Q: What does r2SCAN give for Mo substituting for Al at the coincidence interface of RuAl(110) with O-terminated α-quartz SiO2(0001) (substituting on the most compressed Al site, one solute atom per 1.26 nm², matched at 10:6 surface cells, rotated by 0°, SiO2 strained by 1.1% and -1%) (remark: not checked against measurements; an idealized interface, with no sites tried inside the SiO2; the partner has distorted; may not be fully relaxed; the host has moments that may be an artifact; the interface was relaxed in a higher electronic state)?
A: The solute segregation energy, referenced to a substitutional site in bulk RuAl (negative values favour segregation) is 1.03 eV.

Q: What does r2SCAN give for Mn on an Al site at the Σ9 (221)[1-10] symmetric tilt grain boundary of CsCl-structured RuAl (most open Al substitutional site, solute coverage 1/0.80 nm⁻²) (remark: not checked against measurements)?
A: The solute segregation energy, referenced to a substitutional site in bulk RuAl (negative values favour segregation) is 0.01 eV.